According to SevenNet-l3i5 (machine-learned potential), InHgTlBr3Cl3 (#1) has a mean atomic volume of 35.4 Å³ per atom.

According to HSE12, nitrogen on the oxygen site in RuK2O2F4 (#12) (1 in 8) has a computed width of the largest electronic gap close to EF of 2.844 eV, a computed energy gap between occupied and unoccupied states of 2.844 eV, a net spin magnetization integrated over the cell of 1 μ_B and a maximum spin magnetic moment on a single atom of 0.458 μ_B.